Computed values

NaAgBeSiS4 [Pc] | DFT (r2SCAN) | net magnetization 0.00 μB/atom
Fe2Pd5 [C2/c] | DFT (r2SCAN) | cell volume per atom 14.4 Å^3/atom
Sr2TiGeO6 [Fm-3m], (3 1 1) surface | DFT (r2SCAN) | surface energy σ 1.21 J m⁻²
La2RhO4 [I4/mmm] | DFT (r2SCAN) | cell volume per atom 14.4 Å^3/atom
CsTi24O6N21 [P-31m] | DFT (r2SCAN) | cell volume per atom 10.8 Å^3/atom
Y2GeO5 [C2/c], carriers: electrons | hybrid DFT (HSE06) | smallest vertical energy difference, up to 5 eV, between the electron band and the next band near the conduction band edge in HSE06 1.16 eV
WMo2Ni3Pd3 [Pmmn] | DFT (r2SCAN) | cell volume per atom 13.5 Å^3/atom
Sb7P [R3m] | hybrid DFT (HSE06) | calculated band gap 0.00 eV
LuWO4Cl [P-1] | DFT (r2SCAN) | formation energy -2.80 eV per atom
Hf2InN [P6_3/mmc], dilute O solute | DFT (r2SCAN) | enthalpy of solution of O substituting for N -4.37 eV | solution energy of O on the N site at saturation 1.21 eV | relaxation volume of O on the N site -0.3 Å3
Nb10ZnAl4 [P4_2/mnm] | r²SCAN, with the LDA for the positron | positron bulk lifetime τb 128 ps
Ti3Co4Be7Si [Fm-3m] | DFT (r2SCAN) | net magnetization 0.00 μB/atom
Mg3Zn12GeF32 [C2] | derived from HSE06, and from the study of self-trapping (r²SCAN+rVV10, with the carrier's self-interaction removed), with any spin-orbit correction | calculated band gap (including any spin-orbit correction) minus the self-trapped hole level depth 1.43 eV
NaCaSb [F-43m] | r²SCAN+rVV10 | net magnetization 0.00 μB/atom
BPH [Cm] | an optimally tuned hybrid | calculated band gap 3.32 eV
LiBa2Th2ONF8 [I-4m2] | a fit to the RPA's screening (on r²SCAN's bands) | reciprocal screening length 1.42 Å⁻¹
BaTaO3 [P6_3/mmc] | DFT (r2SCAN) | net magnetization 0.00 μB/atom
Zn4Ti3Ge3O16 [P1], (100) surface | DFT (r2SCAN) | surface energy σ 1.07 J m⁻²
WRe5Ga6Si6 [Cmm2] | DFT (r2SCAN) | shear modulus G 154 GPa | modulus of elasticity 374 GPa
NaGaSe2 [Pna2_1] | r²SCAN+rVV10 | calculated band gap 2.45 eV
LiScC [F-43m], (3 3 1) surface | DFT (r2SCAN) (remark: may be polar) | surface energy σ 1.54 J m⁻²
ZrPd3 [Pm-3m] | DFT-PBEsol | bulk modulus B 197 GPa
Sc2ZrMoN4 [P-1], (1 0 -1) surface | DFT (r2SCAN) | surface energy σ 1.37 J m⁻²
HfNi7 [Fm-3m], (1 1 0) surface | DFT (r2SCAN) | surface energy σ 2.24 J m⁻²
Ni8GeSi7 [P-1] | DFT (r2SCAN) | mean energy for a set of vacant lattice sites 1.22 eV
Li3Bi3Te2O12 [Ia-3d] | hybrid DFT (HSE06) | calculated direct band gap 4.46 eV | calculated Eg^SOC 3.68 eV
BaZrSn [P4/nmm] | r²SCAN+rVV10, with faces that a learned potential relaxed and DFT didn't | nanoparticle formation energy ΔEf at a size of 5 nm, using slab models relaxed only with a machine-learned interatomic potential -0.356 eV per atom
Ni48Ag13Ge17 [P3] | DFT (r2SCAN) | cell volume per atom 12.3 Å^3/atom
LiAgAl2TiSi3O12 [P2_1] | DFT (r2SCAN) | bulk modulus B 82 GPa
MgCuAl2 [Cmcm], (1 1 2) surface | DFT (r2SCAN) | WF 4.21 eV
Ag4In4(TeO4)(SO4)7 [Cm], (0 1 0) surface | DFT (r2SCAN) | surface energy σ 0.82 J m⁻²
ZrIn2SiTe [P4/nmm] | r²SCAN+rVV10 | density ρ 6.81 g/cm3 | atomisation energy per atom 4.24 eV per atom | D(EF) 0.278 per eV per atom